Relaxed structures from a DFT study of the reaction N-H* + AlH3(NEtMe2) → N-AlH2(NEtMe2)* + H2 (first ligand exchange) on AlN(10-10), with one NH2 on each top Al and one H on each top N

They can include metastable forms, forms that only their symmetry keeps from distorting, and reference structures, such as a clean host or a free molecule. Many lattices were held, and may come from another functional. Learned potentials proposed many of the starting structures, and made any amorphous part.

A slab (49 Al, 4 C, 50 H and 61 N atoms), relaxed in r2SCAN+rVV10 with the first 72 atoms held:
164
Lattice="10.556 0 0 -4.6852 8.7729 0 0 0 32.5" pbc="T T F"
H 1.182 0.505 6
H 3.919 1.971 6
H 6.657 3.428 6
H -1.161 4.895 6
H 1.577 6.352 6
H 4.315 7.818 6
H 2.739 0.37 6.476
H 5.476 1.83 6.475
H 8.215 3.294 6.476
H 0.396 4.754 6.476
H 3.135 6.218 6.476
H 5.872 7.679 6.476
N 1.778 0.233 6.77
N 4.515 1.695 6.77
N 7.253 3.156 6.771
N -0.566 4.62 6.77
N 2.173 6.081 6.771
N 4.91 7.544 6.77
H 8.093 1.277 7.665
H 0.274 2.738 7.665
H 3.012 4.201 7.665
H 5.75 5.662 7.665
H -2.068 7.125 7.665
H 0.67 8.586 7.665
Al 1.391 0.721 8.49
Al 4.128 2.183 8.49
Al 6.866 3.645 8.49
Al -0.952 5.107 8.49
Al 1.786 6.569 8.49
Al 4.524 8.031 8.49
N 8.298 0.921 8.607
N 0.48 2.384 8.607
N 3.218 3.846 8.607
N 5.956 5.308 8.607
N -1.863 6.77 8.607
N 0.875 8.232 8.607
N 3.023 0.95 9.423
N 5.761 2.412 9.423
N -2.057 3.875 9.423
N 0.681 5.337 9.423
N 3.418 6.799 9.423
N -4.4 8.261 9.423
Al 6.633 0.752 9.457
Al 9.371 2.214 9.457
Al 1.553 3.676 9.457
Al 4.29 5.138 9.457
Al 7.028 6.6 9.457
Al -0.79 8.062 9.457
Al 0.003 0.001 11.213
N 6.924 0.212 11.232
Al 2.741 1.463 11.213
N -0.894 1.674 11.232
Al 5.479 2.925 11.213
N 1.843 3.136 11.232
Al -2.339 4.387 11.213
N 4.581 4.598 11.232
Al 0.398 5.849 11.213
N -3.237 6.06 11.232
Al 3.136 7.311 11.213
N -0.499 7.522 11.232
Al 5.278 0.001 12.131
N 1.648 0.213 12.116
Al 8.016 1.463 12.131
N 4.386 1.676 12.116
Al 0.198 2.925 12.131
N 7.124 3.138 12.116
Al 2.936 4.387 12.131
N -0.694 4.6 12.116
Al 5.673 5.849 12.131
N 2.043 6.062 12.116
Al -2.145 7.311 12.131
N 4.781 7.524 12.116
Al 1.368 0.731 13.901
N 8.294 0.944 13.919
Al 4.108 2.195 13.902
N 0.474 2.404 13.916
Al 6.846 3.657 13.906
N 3.215 3.869 13.918
Al -0.975 5.119 13.905
N 5.952 5.33 13.921
Al 1.766 6.58 13.905
N -1.868 6.791 13.922
Al 4.501 8.042 13.907
N 0.873 8.254 13.918
Al 6.649 0.73 14.82
N 3.017 0.937 14.793
Al -1.171 2.196 14.817
N 5.756 2.405 14.8
Al 1.565 3.658 14.812
N -2.065 3.872 14.814
Al 4.304 5.122 14.821
N 0.669 5.331 14.797
Al -3.512 6.577 14.823
N 3.409 6.795 14.807
Al -0.77 8.04 14.816
N -4.405 8.251 14.802
Al -0.013 0.027 16.572
N 6.92 0.219 16.614
Al 2.721 1.488 16.559
N -0.895 1.681 16.602
Al 5.465 2.949 16.572
N 1.843 3.136 16.592
Al 8.203 4.404 16.596
N 4.592 4.605 16.607
Al 0.397 5.862 16.579
N -3.231 6.063 16.623
Al 3.114 7.331 16.592
N -0.487 7.523 16.612
N 1.66 0.197 17.419
N 4.383 1.659 17.403
N 7.123 3.116 17.436
N -0.683 4.577 17.436
N 2.058 6.034 17.418
N 4.788 7.515 17.417
Al 5.281 0 17.529
Al 8.032 1.451 17.54
Al 0.219 2.9 17.534
Al 2.952 4.364 17.523
Al 5.68 5.843 17.544
Al -2.127 7.307 17.515
H 4.133 2.023 18.335
H 1.433 0.556 18.358
H 6.914 3.482 18.376
H -0.701 4.89 18.415
H 1.757 6.199 18.414
H 4.585 7.85 18.369
N 0.549 2.36 19.249
N 3.283 3.781 19.223
N 8.372 0.941 19.263
N 5.937 5.35 19.289
N -1.826 6.958 19.313
N 0.841 8.501 19.366
H 1.846 8.426 19.54
H 9.34 1.075 19.555
H 1.513 2.463 19.554
H 4.22 3.841 19.603
H -2.022 6.019 19.651
H 0.808 5.963 19.652
H 6.694 5.781 19.804
H 5.24 0.569 19.869
H 5.126 5.424 19.895
H -2.364 7.564 19.933
H 7.794 1.303 20.013
H -0.028 2.718 20.004
H 2.633 4.035 19.957
Al -0.111 7.033 20.604
H 2.815 5.774 21.167
H 2.966 8.084 21.25
H -0.823 5.752 21.428
H -0.815 8.322 21.391
H 5.702 0.902 21.937
H 1.457 4.918 21.932
C 2.183 5.725 22.057
N 1.459 6.995 22.2
C 2.466 8.084 22.224
H 7.354 1.444 22.341
C 6.589 0.686 22.535
H 2.813 5.531 22.937
H 3.237 7.827 22.97
H 0.088 6.075 23.481
C 0.719 6.963 23.474
H 0.072 7.836 23.542
H 6.303 0.778 23.585
H 1.419 6.938 24.322

A slab (49 Al, 4 C, 50 H and 61 N atoms), relaxed in r2SCAN+rVV10 with the first 72 atoms held:
164
Lattice="10.556 0 0 -4.6852 8.7729 0 0 0 32.5" pbc="T T F"
H 1.182 0.505 6
H 3.919 1.971 6
H 6.657 3.428 6
H -1.161 4.895 6
H 1.577 6.352 6
H 4.315 7.818 6
H 2.739 0.37 6.476
H 5.476 1.83 6.475
H 8.215 3.294 6.476
H 0.396 4.754 6.476
H 3.135 6.218 6.476
H 5.872 7.679 6.476
N 1.778 0.233 6.77
N 4.515 1.695 6.77
N 7.253 3.156 6.771
N -0.566 4.62 6.77
N 2.173 6.081 6.771
N 4.91 7.544 6.77
H 8.093 1.277 7.665
H 0.274 2.738 7.665
H 3.012 4.201 7.665
H 5.75 5.662 7.665
H -2.068 7.125 7.665
H 0.67 8.586 7.665
Al 1.391 0.721 8.49
Al 4.128 2.183 8.49
Al 6.866 3.645 8.49
Al -0.952 5.107 8.49
Al 1.786 6.569 8.49
Al 4.524 8.031 8.49
N 8.298 0.921 8.607
N 0.48 2.384 8.607
N 3.218 3.846 8.607
N 5.956 5.308 8.607
N -1.863 6.77 8.607
N 0.875 8.232 8.607
N 3.023 0.95 9.423
N 5.761 2.412 9.423
N -2.057 3.875 9.423
N 0.681 5.337 9.423
N 3.418 6.799 9.423
N -4.4 8.261 9.423
Al 6.633 0.752 9.457
Al 9.371 2.214 9.457
Al 1.553 3.676 9.457
Al 4.29 5.138 9.457
Al 7.028 6.6 9.457
Al -0.79 8.062 9.457
Al 0.003 0.001 11.213
N 6.924 0.212 11.232
Al 2.741 1.463 11.213
N -0.894 1.674 11.232
Al 5.479 2.925 11.213
N 1.843 3.136 11.232
Al -2.339 4.387 11.213
N 4.581 4.598 11.232
Al 0.398 5.849 11.213
N -3.237 6.06 11.232
Al 3.136 7.311 11.213
N -0.499 7.522 11.232
Al 5.278 0.001 12.131
N 1.648 0.213 12.116
Al 8.016 1.463 12.131
N 4.386 1.676 12.116
Al 0.198 2.925 12.131
N 7.124 3.138 12.116
Al 2.936 4.387 12.131
N -0.694 4.6 12.116
Al 5.673 5.849 12.131
N 2.043 6.062 12.116
Al -2.145 7.311 12.131
N 4.781 7.524 12.116
Al 1.373 0.733 13.905
N 8.295 0.947 13.917
Al 4.108 2.197 13.903
N 0.48 2.405 13.918
Al 6.84 3.653 13.907
N 3.215 3.87 13.92
Al -0.974 5.119 13.902
N 5.95 5.327 13.923
Al 1.77 6.573 13.912
N -1.871 6.792 13.919
Al 4.501 8.042 13.904
N 0.875 8.252 13.918
Al 6.652 0.727 14.817
N 3.023 0.94 14.802
Al -1.169 2.198 14.807
N 5.751 2.401 14.811
Al 1.568 3.665 14.823
N 8.488 3.869 14.805
Al 4.298 5.125 14.829
N 0.658 5.325 14.79
Al 7.04 6.578 14.813
N 3.42 6.803 14.798
Al -0.769 8.037 14.808
N -4.405 8.252 14.802
Al 10.537 0.027 16.566
N 6.93 0.219 16.609
Al 2.737 1.499 16.572
N -0.898 1.68 16.596
Al 5.45 2.942 16.585
N 1.856 3.142 16.607
Al -2.35 4.406 16.575
N 4.588 4.6 16.619
Al 0.449 5.862 16.596
N -3.226 6.067 16.623
Al 3.077 7.283 16.606
N -0.494 7.515 16.599
N 1.655 0.201 17.404
N 7.126 3.123 17.426
N -0.686 4.567 17.423
N 2.029 6.067 17.434
N 4.784 7.511 17.42
Al 8.025 1.457 17.506
N 4.407 1.623 17.454
Al 0.231 2.89 17.517
Al 5.681 5.833 17.524
Al -2.127 7.333 17.47
Al 0.618 8.725 17.502
Al 2.904 4.467 17.551
H 1.445 0.599 18.334
H 4.133 1.975 18.383
H 6.904 3.496 18.36
H -0.766 4.827 18.407
H 4.612 7.762 18.395
H 1.285 7.238 19.128
N 0.586 2.335 19.216
N 3.285 3.849 19.245
N 8.159 1.096 19.315
N 6.012 5.363 19.271
N -1.827 7.113 19.331
N 0.898 8.18 19.326
H 4.251 3.819 19.543
H 1.506 2.525 19.606
H -1.633 6.162 19.638
H 1.73 8.721 19.619
H 8.991 0.635 19.668
H 6.866 5.612 19.747
H -2.704 7.346 19.802
H 8.047 1.926 19.889
H 5.261 5.405 19.949
H -0.088 2.242 19.961
H 2.742 4.191 20.029
H 5.457 2.133 20.332
H 0.45 4.624 20.344
H 3.27 0.731 20.628
Al -0.552 8.151 20.591
H 0.287 5.232 20.758
H 6.394 3.285 21.288
C 5.697 2.445 21.35
H 7.207 0.953 21.582
H -0.749 6.952 21.66
H 4.772 2.809 21.804
H 2.297 7.517 21.964
C 6.328 1.311 22.125
N 5.448 0.137 22.323
C 1.604 7.788 22.766
H 0.972 6.93 22.99
H 3.84 1.272 23.071
H 6.675 1.659 23.113
C 4.458 0.426 23.37
H -0.873 8.327 23.495
H 2.185 8.064 23.659
H 4.957 0.65 24.324

A slab (49 Al, 4 C, 50 H and 61 N atoms), relaxed in r2SCAN+rVV10 with the first 72 atoms held:
164
Lattice="10.556 0 0 -4.6852 8.7729 0 0 0 32.5" pbc="T T F"
H 1.182 0.505 6
H 3.919 1.971 6
H 6.657 3.428 6
H -1.161 4.895 6
H 1.577 6.352 6
H 4.315 7.818 6
H 2.739 0.37 6.476
H 5.476 1.83 6.475
H 8.215 3.294 6.476
H 0.396 4.754 6.476
H 3.135 6.218 6.476
H 5.872 7.679 6.476
N 1.778 0.233 6.77
N 4.515 1.695 6.77
N 7.253 3.156 6.771
N -0.566 4.62 6.77
N 2.173 6.081 6.771
N 4.91 7.544 6.77
H 8.093 1.277 7.665
H 0.274 2.738 7.665
H 3.012 4.201 7.665
H 5.75 5.662 7.665
H -2.068 7.125 7.665
H 0.67 8.586 7.665
Al 1.391 0.721 8.49
Al 4.128 2.183 8.49
Al 6.866 3.645 8.49
Al -0.952 5.107 8.49
Al 1.786 6.569 8.49
Al 4.524 8.031 8.49
N 8.298 0.921 8.607
N 0.48 2.384 8.607
N 3.218 3.846 8.607
N 5.956 5.308 8.607
N -1.863 6.77 8.607
N 0.875 8.232 8.607
N 3.023 0.95 9.423
N 5.761 2.412 9.423
N -2.057 3.875 9.423
N 0.681 5.337 9.423
N 3.418 6.799 9.423
N -4.4 8.261 9.423
Al 6.633 0.752 9.457
Al 9.371 2.214 9.457
Al 1.553 3.676 9.457
Al 4.29 5.138 9.457
Al 7.028 6.6 9.457
Al -0.79 8.062 9.457
Al 0.003 0.001 11.213
N 6.924 0.212 11.232
Al 2.741 1.463 11.213
N -0.894 1.674 11.232
Al 5.479 2.925 11.213
N 1.843 3.136 11.232
Al -2.339 4.387 11.213
N 4.581 4.598 11.232
Al 0.398 5.849 11.213
N -3.237 6.06 11.232
Al 3.136 7.311 11.213
N -0.499 7.522 11.232
Al 5.278 0.001 12.131
N 1.648 0.213 12.116
Al 8.016 1.463 12.131
N 4.386 1.676 12.116
Al 0.198 2.925 12.131
N 7.124 3.138 12.116
Al 2.936 4.387 12.131
N -0.694 4.6 12.116
Al 5.673 5.849 12.131
N 2.043 6.062 12.116
Al -2.145 7.311 12.131
N 4.781 7.524 12.116
Al 1.369 0.732 13.905
N 8.295 0.943 13.917
Al 4.107 2.196 13.905
N 0.475 2.405 13.919
Al 6.845 3.657 13.906
N 3.213 3.868 13.919
Al -0.974 5.116 13.905
N 5.952 5.33 13.92
Al 1.766 6.581 13.903
N -1.867 6.79 13.918
Al 4.506 8.043 13.905
N 0.871 8.255 13.918
Al 6.648 0.736 14.813
N 3.016 0.944 14.802
Al -1.17 2.191 14.823
N 5.752 2.408 14.806
Al 1.568 3.652 14.821
N -2.065 3.866 14.803
Al 4.308 5.116 14.821
N 0.676 5.329 14.799
Al -3.511 6.578 14.825
N 3.413 6.791 14.798
Al -0.779 8.043 14.814
N -4.404 8.254 14.806
Al -0.001 0.022 16.584
N 6.925 0.219 16.6
Al 2.725 1.479 16.58
N -0.893 1.672 16.61
Al 5.47 2.95 16.586
N 1.847 3.132 16.611
Al 8.2 4.401 16.582
N 4.582 4.598 16.611
Al 0.375 5.868 16.567
N -3.233 6.06 16.613
Al 3.131 7.341 16.566
N -0.502 7.526 16.604
N 1.668 0.188 17.436
N 4.398 1.656 17.419
N 7.134 3.109 17.435
N -0.682 4.572 17.411
N 2.05 6.05 17.405
N 4.794 7.503 17.416
Al 8.034 1.443 17.548
Al 0.208 2.902 17.545
Al 2.942 4.373 17.533
Al 5.688 5.83 17.548
Al 0.602 8.761 17.491
Al -2.135 7.286 17.553
H 1.452 0.558 18.376
H 4.222 1.853 18.418
H 6.946 3.503 18.372
H -0.841 4.955 18.354
H 1.897 6.35 18.369
H 4.566 7.831 18.364
N -1.807 6.696 19.249
N 8.292 0.854 19.258
N 0.487 2.348 19.264
N 3.123 4.098 19.317
N 5.96 5.267 19.263
N 0.831 8.324 19.311
H 0.411 7.415 19.514
H 1.829 8.271 19.535
H 9.239 0.873 19.62
H 5.12 4.818 19.629
H -2.385 5.938 19.597
H 1.333 2.737 19.669
H 3.387 3.223 19.761
H -0.256 2.477 19.941
H 7.675 1.141 20.017
H 3.719 1.494 20.047
H 2.676 4.692 20.003
H 6.271 5.933 19.961
H -1.582 7.286 20.045
Al 4.77 0.635 20.952
H 6.217 1.262 21.319
H 1.889 0.279 21.542
H 2.337 2.708 21.748
H 4.437 3.648 21.736
H -0.46 8.063 21.663
H 0.604 1.107 22.426
C 1.655 0.811 22.465
C 2.505 2.057 22.612
N 3.968 1.827 22.683
C 4.634 3.139 22.682
H 5.71 2.999 22.777
H 1.776 0.121 23.303
H 2.2 2.624 23.508
H 4.266 3.764 23.509
H 3.865 0.132 23.928
H 5.413 0.983 23.937
C 4.329 1.117 23.916
H 4.019 1.686 24.805

A slab (49 Al, 4 C, 50 H and 61 N atoms), relaxed in r2SCAN+rVV10 with the first 72 atoms held:
164
Lattice="10.556 0 0 -4.6852 8.7729 0 0 0 32.5" pbc="T T F"
H 1.182 0.505 6
H 3.919 1.971 6
H 6.657 3.428 6
H -1.161 4.895 6
H 1.577 6.352 6
H 4.315 7.818 6
H 2.739 0.37 6.476
H 5.476 1.83 6.475
H 8.215 3.294 6.476
H 0.396 4.754 6.476
H 3.135 6.218 6.476
H 5.872 7.679 6.476
N 1.778 0.233 6.77
N 4.515 1.695 6.77
N 7.253 3.156 6.771
N -0.566 4.62 6.77
N 2.173 6.081 6.771
N 4.91 7.544 6.77
H 8.093 1.277 7.665
H 0.274 2.738 7.665
H 3.012 4.201 7.665
H 5.75 5.662 7.665
H -2.068 7.125 7.665
H 0.67 8.586 7.665
Al 1.391 0.721 8.49
Al 4.128 2.183 8.49
Al 6.866 3.645 8.49
Al -0.952 5.107 8.49
Al 1.786 6.569 8.49
Al 4.524 8.031 8.49
N 8.298 0.921 8.607
N 0.48 2.384 8.607
N 3.218 3.846 8.607
N 5.956 5.308 8.607
N -1.863 6.77 8.607
N 0.875 8.232 8.607
N 3.023 0.95 9.423
N 5.761 2.412 9.423
N -2.057 3.875 9.423
N 0.681 5.337 9.423
N 3.418 6.799 9.423
N -4.4 8.261 9.423
Al 6.633 0.752 9.457
Al 9.371 2.214 9.457
Al 1.553 3.676 9.457
Al 4.29 5.138 9.457
Al 7.028 6.6 9.457
Al -0.79 8.062 9.457
Al 0.003 0.001 11.213
N 6.924 0.212 11.232
Al 2.741 1.463 11.213
N -0.894 1.674 11.232
Al 5.479 2.925 11.213
N 1.843 3.136 11.232
Al -2.339 4.387 11.213
N 4.581 4.598 11.232
Al 0.398 5.849 11.213
N -3.237 6.06 11.232
Al 3.136 7.311 11.213
N -0.499 7.522 11.232
Al 5.278 0.001 12.131
N 1.648 0.213 12.116
Al 8.016 1.463 12.131
N 4.386 1.676 12.116
Al 0.198 2.925 12.131
N 7.124 3.138 12.116
Al 2.936 4.387 12.131
N -0.694 4.6 12.116
Al 5.673 5.849 12.131
N 2.043 6.062 12.116
Al -2.145 7.311 12.131
N 4.781 7.524 12.116
Al 1.37 0.733 13.906
N 8.295 0.942 13.918
Al 4.107 2.195 13.906
N 0.475 2.405 13.919
Al 6.846 3.657 13.905
N 3.213 3.868 13.919
Al -0.974 5.116 13.904
N 5.952 5.33 13.919
Al 1.765 6.581 13.902
N -1.867 6.791 13.918
Al 4.506 8.043 13.904
N 0.87 8.255 13.918
Al 6.648 0.736 14.814
N 3.016 0.945 14.805
Al -1.17 2.191 14.824
N 5.753 2.407 14.804
Al 1.568 3.652 14.821
N -2.065 3.865 14.804
Al 4.307 5.115 14.821
N 0.675 5.328 14.796
Al -3.511 6.578 14.823
N 3.413 6.79 14.797
Al -0.779 8.045 14.814
N -4.404 8.253 14.805
Al -0.001 0.02 16.583
N 6.926 0.219 16.603
Al 2.725 1.48 16.586
N -0.893 1.671 16.611
Al 5.468 2.945 16.584
N 1.847 3.135 16.611
Al 8.198 4.4 16.582
N 4.582 4.595 16.611
Al 0.371 5.869 16.563
N -3.235 6.059 16.611
Al 3.131 7.343 16.564
N -0.503 7.528 16.603
N 1.666 0.187 17.438
N 4.397 1.653 17.423
N 7.132 3.107 17.435
N -0.684 4.574 17.41
N 2.045 6.054 17.396
N 4.793 7.499 17.413
Al 8.034 1.443 17.55
Al 0.207 2.903 17.545
Al 2.939 4.381 17.529
Al 5.686 5.828 17.546
Al -2.137 7.284 17.55
Al 0.602 8.759 17.494
H 1.445 0.563 18.375
H 4.283 1.877 18.429
H 6.944 3.501 18.372
H -0.835 4.955 18.355
H 1.889 6.344 18.363
H 4.564 7.834 18.359
N -1.794 6.708 19.247
N 8.317 0.848 19.253
N 0.516 2.363 19.264
N 3.064 4.118 19.318
N 5.968 5.267 19.263
N 0.847 8.315 19.317
H 0.39 7.423 19.522
H 1.846 8.218 19.516
H 9.269 0.886 19.604
H 1.341 2.834 19.634
H 5.139 4.819 19.645
H -2.355 5.941 19.601
H 3.522 3.34 19.782
H 7.707 1.067 20.037
H -0.221 2.475 19.951
H 2.765 4.796 20.005
H 6.291 5.937 19.952
H -1.621 7.334 20.031
H 4.343 1.883 20.069
Al 4.912 0.666 20.981
H 2.527 2.369 21.527
H -0.785 8.281 21.489
H 6.411 0.819 21.58
H 4.508 3.732 21.759
C 2.711 1.987 22.536
H 2.322 0.966 22.557
H 5.921 3.028 22.561
C 4.843 3.183 22.64
N 4.181 1.874 22.685
H 0.917 2.827 23.346
H 4.633 3.78 23.537
H 2.302 3.902 23.501
C 1.989 2.857 23.555
H 4.064 0.194 23.93
H 5.63 1.027 23.928
C 4.548 1.172 23.919
H 2.132 2.507 24.58
H 4.259 1.735 24.816

A slab (49 Al, 4 C, 50 H and 61 N atoms), relaxed in r2SCAN+rVV10 with the first 72 atoms held:
164
Lattice="10.556 0 0 -4.6852 8.7729 0 0 0 32.5" pbc="T T F"
H 1.182 0.505 6
H 3.919 1.971 6
H 6.657 3.428 6
H -1.161 4.895 6
H 1.577 6.352 6
H 4.315 7.818 6
H 2.739 0.37 6.476
H 5.476 1.83 6.475
H 8.215 3.294 6.476
H 0.396 4.754 6.476
H 3.135 6.218 6.476
H 5.872 7.679 6.476
N 1.778 0.233 6.77
N 4.515 1.695 6.77
N 7.253 3.156 6.771
N -0.566 4.62 6.77
N 2.173 6.081 6.771
N 4.91 7.544 6.77
H 8.093 1.277 7.665
H 0.274 2.738 7.665
H 3.012 4.201 7.665
H 5.75 5.662 7.665
H -2.068 7.125 7.665
H 0.67 8.586 7.665
Al 1.391 0.721 8.49
Al 4.128 2.183 8.49
Al 6.866 3.645 8.49
Al -0.952 5.107 8.49
Al 1.786 6.569 8.49
Al 4.524 8.031 8.49
N 8.298 0.921 8.607
N 0.48 2.384 8.607
N 3.218 3.846 8.607
N 5.956 5.308 8.607
N -1.863 6.77 8.607
N 0.875 8.232 8.607
N 3.023 0.95 9.423
N 5.761 2.412 9.423
N -2.057 3.875 9.423
N 0.681 5.337 9.423
N 3.418 6.799 9.423
N -4.4 8.261 9.423
Al 6.633 0.752 9.457
Al 9.371 2.214 9.457
Al 1.553 3.676 9.457
Al 4.29 5.138 9.457
Al 7.028 6.6 9.457
Al -0.79 8.062 9.457
Al 0.003 0.001 11.213
N 6.924 0.212 11.232
Al 2.741 1.463 11.213
N -0.894 1.674 11.232
Al 5.479 2.925 11.213
N 1.843 3.136 11.232
Al -2.339 4.387 11.213
N 4.581 4.598 11.232
Al 0.398 5.849 11.213
N -3.237 6.06 11.232
Al 3.136 7.311 11.213
N -0.499 7.522 11.232
Al 5.278 0.001 12.131
N 1.648 0.213 12.116
Al 8.016 1.463 12.131
N 4.386 1.676 12.116
Al 0.198 2.925 12.131
N 7.124 3.138 12.116
Al 2.936 4.387 12.131
N -0.694 4.6 12.116
Al 5.673 5.849 12.131
N 2.043 6.062 12.116
Al -2.145 7.311 12.131
N 4.781 7.524 12.116
Al 1.369 0.732 13.905
N 8.295 0.942 13.917
Al 4.108 2.196 13.906
N 0.475 2.405 13.919
Al 6.845 3.657 13.906
N 3.213 3.868 13.919
Al -0.974 5.116 13.905
N 5.952 5.33 13.919
Al 1.766 6.581 13.903
N -1.867 6.79 13.918
Al 4.506 8.043 13.905
N 0.871 8.255 13.918
Al 6.648 0.736 14.813
N 3.016 0.943 14.802
Al -1.171 2.191 14.822
N 5.753 2.407 14.807
Al 1.568 3.652 14.82
N -2.065 3.866 14.804
Al 4.308 5.116 14.822
N 0.676 5.329 14.799
Al -3.511 6.578 14.825
N 3.413 6.791 14.799
Al -0.778 8.042 14.814
N -4.404 8.254 14.806
Al -0.001 0.023 16.585
N 6.926 0.219 16.601
Al 2.725 1.479 16.578
N -0.893 1.672 16.608
Al 5.47 2.95 16.587
N 1.846 3.132 16.609
Al 8.2 4.402 16.582
N 4.582 4.598 16.611
Al 0.376 5.868 16.568
N -3.234 6.06 16.613
Al 3.132 7.341 16.568
N -0.501 7.526 16.604
N 1.668 0.188 17.435
N 4.397 1.657 17.419
N 7.134 3.109 17.436
N -0.682 4.574 17.411
N 2.051 6.049 17.408
N 4.794 7.503 17.417
Al 8.035 1.443 17.548
Al 0.207 2.903 17.543
Al 2.942 4.371 17.533
Al 5.688 5.83 17.55
Al 0.602 8.762 17.492
Al -2.135 7.287 17.552
H 1.456 0.557 18.376
H 4.217 1.854 18.416
H 6.947 3.501 18.375
H -0.839 4.952 18.356
H 1.896 6.35 18.371
H 4.566 7.83 18.365
N 8.291 0.853 19.259
N 0.477 2.35 19.263
N 3.121 4.079 19.315
N 5.956 5.265 19.265
N -1.812 6.701 19.251
N 0.828 8.331 19.311
H 0.407 7.424 19.52
H 1.825 8.281 19.541
H 9.24 0.867 19.619
H 5.123 4.794 19.622
H -2.392 5.945 19.6
H 1.316 2.748 19.674
H 3.354 3.191 19.751
H -0.275 2.479 19.93
H 7.677 1.163 20.011
H 3.636 1.429 20.043
H 2.692 4.68 20.006
H 6.249 5.93 19.971
H -1.599 7.302 20.041
Al 4.763 0.66 20.94
H 6.181 1.388 21.224
H 1.922 0.19 21.634
H 4.325 3.675 21.681
H -0.369 8.083 21.711
H 2.265 2.64 21.769
H 0.626 0.981 22.539
C 1.691 0.733 22.552
C 2.488 2.019 22.642
C 4.57 3.191 22.629
N 3.962 1.852 22.672
H 5.653 3.099 22.695
H 1.869 0.07 23.401
H 2.187 2.593 23.534
H 4.199 3.814 23.456
H 5.48 1.091 23.892
C 4.392 1.182 23.906
H 3.969 0.18 23.952
H 4.089 1.758 24.793

A slab (49 Al, 4 C, 50 H and 61 N atoms), relaxed in r2SCAN+rVV10 with the first 72 atoms held:
164
Lattice="10.556 0 0 -4.6852 8.7729 0 0 0 32.5" pbc="T T F"
H 1.182 0.505 6
H 3.92 1.971 6
H 6.657 3.428 6
H -1.161 4.895 6
H 1.577 6.352 6
H 4.315 7.818 6
H 2.739 0.37 6.476
H 5.476 1.83 6.475
H 8.215 3.294 6.476
H 0.396 4.754 6.476
H 3.135 6.218 6.476
H 5.872 7.679 6.476
N 1.778 0.233 6.77
N 4.515 1.695 6.77
N 7.253 3.156 6.77
N -0.566 4.62 6.77
N 2.173 6.081 6.771
N 4.91 7.544 6.77
H 8.093 1.277 7.665
H 0.274 2.738 7.665
H 3.012 4.201 7.665
H 5.75 5.662 7.665
H -2.068 7.125 7.665
H 0.67 8.586 7.665
Al 1.391 0.721 8.49
Al 4.128 2.183 8.49
Al 6.866 3.645 8.49
Al -0.952 5.107 8.49
Al 1.786 6.569 8.49
Al 4.524 8.031 8.49
N 8.298 0.921 8.608
N 0.48 2.384 8.607
N 3.218 3.846 8.607
N 5.956 5.308 8.607
N -1.863 6.77 8.607
N 0.875 8.232 8.607
N 3.023 0.95 9.423
N 5.761 2.412 9.423
N -2.057 3.875 9.423
N 0.681 5.337 9.423
N 3.418 6.799 9.423
N -4.4 8.261 9.423
Al 6.633 0.752 9.457
Al 9.371 2.214 9.457
Al 1.553 3.676 9.457
Al 4.29 5.138 9.457
Al 7.028 6.6 9.457
Al -0.79 8.062 9.457
Al 0.003 0.001 11.213
N 6.924 0.212 11.232
Al 2.741 1.463 11.213
N -0.894 1.674 11.232
Al 5.479 2.925 11.213
N 1.844 3.136 11.232
Al -2.339 4.387 11.213
N 4.581 4.598 11.232
Al 0.398 5.849 11.213
N -3.237 6.06 11.232
Al 3.136 7.311 11.213
N -0.499 7.522 11.232
Al 5.278 0.001 12.131
N 1.648 0.214 12.116
Al 8.016 1.463 12.131
N 4.386 1.676 12.116
Al 0.198 2.925 12.131
N 7.124 3.138 12.116
Al 2.936 4.387 12.131
N -0.694 4.6 12.116
Al 5.673 5.849 12.131
N 2.043 6.062 12.116
Al -2.145 7.311 12.131
N 4.781 7.524 12.116
Al 1.37 0.733 13.906
N 8.296 0.943 13.918
Al 4.107 2.196 13.906
N 0.475 2.406 13.919
Al 6.847 3.657 13.905
N 3.214 3.869 13.92
Al -0.974 5.117 13.905
N 5.952 5.33 13.92
Al 1.765 6.58 13.903
N -1.867 6.791 13.917
Al 4.506 8.042 13.905
N 0.871 8.255 13.918
Al 6.65 0.735 14.814
N 3.016 0.946 14.806
Al -1.17 2.192 14.824
N 5.755 2.406 14.802
Al 1.568 3.654 14.82
N -2.064 3.867 14.806
Al 4.308 5.116 14.823
N 0.674 5.329 14.801
Al -3.511 6.579 14.823
N 3.411 6.79 14.8
Al -0.778 8.044 14.812
N -4.405 8.254 14.804
Al -0.004 0.022 16.583
N 6.926 0.218 16.604
Al 2.721 1.483 16.585
N -0.893 1.675 16.612
Al 5.473 2.946 16.579
N 1.845 3.138 16.607
Al 8.197 4.401 16.586
N 4.588 4.596 16.614
Al 0.374 5.869 16.571
N -3.232 6.06 16.609
Al 3.128 7.338 16.57
N -0.5 7.528 16.599
N 1.665 0.185 17.434
N 4.393 1.656 17.416
N 7.131 3.109 17.435
N -0.686 4.575 17.422
N 2.047 6.044 17.41
N 4.791 7.502 17.412
Al 0.211 2.903 17.545
Al 2.951 4.371 17.532
Al 5.69 5.834 17.549
Al -2.133 7.285 17.545
Al 0.601 8.763 17.492
Al 8.032 1.445 17.552
H 1.444 0.549 18.375
H 4.31 1.927 18.406
H 6.936 3.488 18.377
H -0.829 4.947 18.369
H 1.905 6.339 18.378
H 4.568 7.833 18.36
N 8.33 0.865 19.256
N 0.529 2.354 19.257
N 3.16 4.082 19.308
N 6.002 5.317 19.272
N -1.771 6.758 19.26
N 0.836 8.344 19.311
H 0.323 7.487 19.541
H 1.824 8.191 19.524
H 9.283 0.908 19.602
H 1.429 2.648 19.627
H -2.299 5.977 19.635
H 5.173 4.918 19.705
H 3.756 3.391 19.753
H 6.364 6.012 19.914
H 7.719 1.079 20.037
H -0.164 2.497 19.981
H 2.521 4.454 19.997
H -1.722 7.467 19.99
H 5.216 2.211 20.081
Al 5.008 0.821 20.907
H 3.468 0.306 20.954
H 6.543 3.387 21.566
H 6.249 0.251 21.784
H 3.755 3.706 21.91
H 2.584 2.389 22.099
H 5.637 4.587 22.491
C 3.419 2.91 22.573
C 6.297 3.72 22.576
N 4.505 1.952 22.795
H 7.214 4.06 23.064
H 3.161 0.42 23.298
C 5.688 2.604 23.403
H 6.426 1.809 23.548
H 3.079 3.355 23.52
C 4.037 0.912 23.721
H 4.828 0.171 23.854
H 5.406 2.983 24.4
H 3.779 1.348 24.697
